First-principles data

With RPBE, we obtain for a single Cu atom adsorbed on a pseudomorphic Ru bilayer on Ir(111) (remark: the same calculation in r2SCAN+rVV10 missed its lab check on metal adatoms; the added element's arrangement is assumed) an atomic adsorption energy with respect to the isolated atom (negative means binding) of -2.686 eV. With r²SCAN-D4//ωB97X-D3(BJ), we obtain for gaseous RuS (name: ruthenium monosulfide) (remark: not checked against measurements; a ground state's spin is unsure) an adiabatic ionisation energy of 8.37 eV. With r²SCAN + T-matrix and Boltzmann transport, we obtain for an Au-for-Ga substitution (AuGa) in zinc-blende GaAs in #216 (charge state -2, free-carrier scattering neglected, defect concentration 1 × 10²⁰ cm⁻³) (remark: this method missed its lab check on dopants that give free carriers) a mean rate of pure mass-difference scattering of phonons by defects at 0.5 THz of 0.040 ns⁻¹, a mean rate of pure mass-difference scattering of phonons by defects at 1 THz of 1.1 ns⁻¹, a mean rate of pure mass-difference scattering of phonons by defects at 1.5 THz of 24 ns⁻¹, a mean rate of pure mass-difference scattering of phonons by defects at 2 THz of 63 ns⁻¹, a mean rate of pure mass-difference scattering of phonons by defects at 3 THz of 25 ns⁻¹ and a mean rate of pure mass-difference scattering of phonons by defects at 4 THz of 9.1 ns⁻¹. Calculations on Ge-doped polar orthorhombic ZrO₂ (Pca2₁) with Ge on 6.25% of cation sites ((111) film, +1% biaxial strain, Zr₃₀Ge₂O₆₄ SQS cell, homogeneous polarization switching via Pbcm with O crossing the cation planes) with HSE06 on r²SCAN+rVV10 geometries yield a calculated energy band gap (at the transition state) of 5.08 eV. With DFT-PBEsol, we obtain for Si segregated at the Σ3 (112)[11̄0] symmetric tilt grain boundary in fcc Al (areal solute density 1/0.78 nm⁻²) (remark: the same calculation in r2SCAN missed its lab check) a ΔE_seg for the most stable segregation site, bulk Al substitutional reference (negative = attractive) of -0.18 eV. With r²SCAN+rVV10, we obtain for a free-standing rock-salt (Fm-3m) ZnO(110) slab with 3 cation layers (bare surfaces) (remark: not checked against measurements; unsure, as the film's gap is nearly or fully closed in r2SCAN+rVV10; it may have no barrier to the lower form; only metastable) a specific surface energy (mean of both faces) of 2.18 J/m², a formation energy E_f with respect to bulk wurtzite (P63mc) of 1310.1 meV per cation, a relative energy (vs. this slab's lowest-energy structure found) of 43 meV per cation and a magnitude of the vacuum potential step across the slab of 0.00 eV. Calculations on the reaction Si-Si + HF → Si-F + H-Si of one molecule with one Si-Si bond in hydrogenated amorphous Si network (H₁₂Si₁₀₈) in which 10% of the atoms are H (reaction at one typical bond 2.36 Å long, with 4 Si around the attacked silicon and 4 Si around the outgoing one, whose remaining bonds lie 88°, 102° and 111° from the reacting bond) with r²SCAN+rVV10 (remark: barely checked against measurements; a learned potential made the glass; probably about 0.2 eV too low, to judge by coupled cluster on molecules; the highest of 2 saddles) yield a ΔE‡ relative to the molecule's lowest minimum beside the bond of 1.01 eV. Calculations on a free-standing (001) film of 6 cation layers cut from polar orthorhombic (Pca21) HfO2 (polar axis c, 1×2 cell, with 1 × (O²⁻ added on the positive face and O²⁻ taken off on the negative face) per 52 Å² cell) with LDA on r²SCAN+rVV10 geometries (remark: not checked against measurements) yield a specific surface energy (mean of both faces) of 2.22 J/m², an energy with respect to the bulk monoclinic (P21/c) phase of 654.4 meV per cation, a bulk energy of the parent phase with respect to monoclinic P21/c bulk of 48.6 meV per cation and a vacuum level offset ΔE_vac (positive polar face minus negative polar face) of -0.49 eV. Calculations on gaseous WSF3 (name: trifluorosulfidotungsten) with r²SCAN-D4//ωB97X-D3(BJ) (remark: not checked against measurements) yield a vertical ionisation energy (VIE) of 8.77 eV, an adiabatic ionisation energy of 7.91 eV, a vertical EA of 1.33 eV, an electron affinity E(optimized neutral) − E(optimized anion) of 2.06 eV and a vertical electron detachment energy of the anion of 2.81 eV. Calculations on a C atom (in a molecule with no bond to the surface; bonded to 3 H and N; one of 4 alike) of intact adsorbed SiMe2(NMe2)2 on α-cristobalite SiO2(101) with 4.9 single silanols per nm² (coverage 0.61 per nm²) with HSE06 ΔSCF on r²SCAN+rVV10 geometries (remark: its lab check passed, but had no case like this) yield a C 1s core ionization energy (relative to the vacuum level of the surface with no adsorbate, calibrated using one experimental peak) of 291.13 eV. With RPBE//rev-vdW-DF2, we obtain for the reaction SiHF3* → SiF3* + H* on Si/Ti-terminated Ti5Si3(0001) (remark: not checked against measurements; the program warned about an electronic state; its magnetic state may differ from rev-vdW-DF2's) a surface reaction energy ΔE, each adsorbate in its own cell of -1.01 eV. Calculations on P6_3mc ZnO with a substitutional H_O concentration of 8.8×10²⁰ cm⁻³ (2.08% of O sites) (periodic dopant array, charge state q = 0, cell fixed to the undoped r2SCAN lattice, local symmetry 3m, no SOC) with HSE06 on r²SCAN geometries (remark: not checked against measurements; another form is close in energy, and other methods may prefer it) yield a dopant-induced VB edge shift (host-core reference) of -0.040 eV, a VBM spectral weight of 92 %, a projection of the VBM state onto H of 0.0 %, a conduction-band shift ΔE_c relative to the undoped crystal, aligned at the host cores of 0.042 eV, a spectral weight retained by the conduction band edge of 97 % and a CBM weight on H of 1.7 %.